compound & space group & system & functional & remark & result \\
\hline
C & Fd-3m & Be on C's site, charge -2, no free-carrier scattering & PBEsol (partly with r²SCAN force constants) + T-matrix and Boltzmann transport & the same calculation in r2SCAN missed its lab check on dopants that give free carriers; from a small supercell, whose images affect the defect strongly & lattice contribution to the thermal conductivity at 300 K with 1 × 10¹⁷ defects per cm³ 2310 W/mK; 300 K lattice thermal conductivity at a defect density of 1E18 cm-3 2280 W/mK; phonon thermal conductivity at 300 K and a defect density of 1 × 10¹⁹ cm⁻³ 2060 W/mK; phonon thermal conductivity at 300 K and a defect density of 1 × 10²⁰ cm⁻³ 1330 W/mK; κ$_{lat}$(300 K) at a defect concentration of 1×10²¹ cm⁻³ 596 W/mK \\
aqueous cleavage of the Si-O bond of SiF3-OPO(OH)2 (a cluster model of phosphosilicate glass) by HF with H3O⁺ & - & 1 M pre-complexed etchant, +3 explicit H2O, associative route & ωB97M-V/SMD//B3LYP-D4 & this method missed its lab check & gas-phase electronic contribution to ΔG‡ at 25 °C 53.5 kJ/mol; continuum solvation correction ΔΔG_solv to the free-energy barrier at 25 °C -19.1 kJ/mol; ΔZPE term of the free-energy barrier ΔG‡ at 25 °C -6.1 kJ/mol; thermal enthalpy contribution to the Gibbs free energy of activation at 25 °C -1.1 kJ/mol; −TΔ‡S (25 °C) 1.2 kJ/mol \\
gaseous Nb(SiH3)F4 & - & name: tetrafluoro(silyl)niobium & binary-encounter-Bethe (BEB) theory on Hartree-Fock orbitals with an ωB97M-V threshold & not checked against measurements; Hartree-Fock's electronic state may differ from DFT's & total electron-impact ionization cross section at the peak 10.8 Å²; E(σ$_{max}$) for electron-impact ionization 98 eV \\
interstitial O in amorphous In-Ga-Zn-O with an In:Ga:Zn atomic ratio of 1:3:2 & - & at a site where it rests at charge 0 as a peroxide ion, with O bonded to Ga at 1.88 Å, Zn at 2.08 Å, and O bonded to Ga at 1.84 Å, Fermi level at the conduction band minimum, against ½O2 & HSE06 & a learned potential made the glass; not checked against measurements, and a related check on crystals missed; a single hole may be bound too weakly; one site in one model & E$_{form}$, charge state -1 0.20 eV \\
a shorted capacitor of wurtzite AlN (0001) between IrAl(110) electrodes & - & 8 cation planes thick, CsCl-type IrAl strained to fit the film, abrupt single-domain model, planes counted from the interface that the polarization points away from & r²SCAN+rVV10 & not checked against measurements; the electrode is strained by up to 5.8% & local cation–anion polar displacement normal to the interface at cation plane 7 0.59 angstrom; local cation–anion polar displacement normal to the interface at cation plane 8 0.62 angstrom \\
the gas-phase reaction InMe2(dmp) + NH3 → InMe2(NH2) + NMe2Pr & - & dmp: 3-dimethylaminopropyl & ωB97M(2)//PBE0-D3(BJ) & not checked against measurements & reaction enthalpy at 298 K 25.7 kJ/mol \\
gas-phase reaction e + BCl$_3$(AsH$_3$) → BCl$_2$(AsH$_3$) + Cl⁺ + 2e & - & - & CCSD(T)//ωB97X-D3(BJ) & not checked against measurements & thermochemical threshold at 0 K 17.51 eV \\
a vacancy of In in free-standing monolayer InSe & - & - & r²SCAN+rVV10 & such values missed their lab check & transition level ε(+1/-1) measured from the VBM 0.59 eV; transition level ε(+1/-1) measured down from the CBM 1.49 eV; (+1/-1) charge transition level relative to the vacuum level -5.68 eV \\